Simulation summary

Q: What does VASP (PBEsol with hybrid band edges) give for 10^18.45 cm⁻³ Be-doped GaAs from growth at 660 °C and anion share 0.52 (remark: in holes, at the solubility limit)?
A: The log10 of the doping limit per cubic centimeter is 19.71.

Q: What does VASP (PBEsol with hybrid band edges) give for gallium-doped germanium with a dopant concentration of 10^20.35 cm⁻³, grown at 650 °C under a hydrogen partial pressure of 10^−1 bar and subsequently annealed at 300 °C (remark: in holes, at the solubility limit)?
A: The log10 of the doping limit per cubic centimeter is 20.44.

Q: What does HSE (33% exact exchange) defect energies in mass action give for 500 °C-annealed GaAs with a GaP content of 30% and magnesium doping of 10^19.24 cm⁻³ (growth conditions: 1000 °C, anion share 0.8, 10^−2 bar hydrogen) (remark: in holes, at the solubility limit)?
A: The log10 of the doping limit per cubic centimeter is 19.16.

Q: What does HSE (33% exact exchange) defect energies in mass action give for 10^17.8 cm⁻³ As-doped ZnTe from growth at 1000 °C and anion share 0.2 (remark: in holes, at the solubility limit)?
A: The log10 of the doping limit per cubic centimeter is 19.75.

Task: estimate the HSE (33% exact exchange) defect energies in mass action result for 10^19.95 cm⁻³ Zn-doped GaSb from growth at 700 °C and anion share 0.9 (remark: in holes, at the solubility limit).
Answer: log10 of the doping limit per cubic centimeter 20.51

Q: What does VASP (PBEsol with hybrid band edges) give for aluminum-doped 4H-SiC with a doping concentration of 10^18.4 cm⁻³, annealed at 1200 °C after growth at 1700 °C, an anion share of 1 and a hydrogen pressure of 10^−1 bar (remark: hydrogen from H2 or its compound with the anion, whichever gives it the lower chemical potential; in holes, at the solubility limit)?
A: The log10 of the doping limit per cubic centimeter is 17.19.

Task: estimate the DFT code (r²SCAN) result for InP, doped with 10^18.4 cm⁻³ Mg, grown at 1000 °C with anion share 1 (remark: in holes, at the solubility limit).
Answer: log10 of the doping limit per cubic centimeter 18.26

Task: estimate the DFT code (r²SCAN) result for 10^19.5 cm⁻³ Nb-doped MoS2 from growth at 1100 °C and anion share 0.7 (remark: in holes, at the solubility limit).
Answer: log10 of the doping limit per cubic centimeter 20.82